First-principles data

Hf₂Ni₃Si₄ (Cmce, orthorhombic), biaxial ε∥ = +2%, (001) plane by GGA-PBE -> electronic DOS in a window of about ±0.4 eV centered on the Fermi energy 0.423 states/eV per atom, strain energy 10.25 meV per atom, direction-averaged in-plane stress σip (positive for tension) 5.830 GPa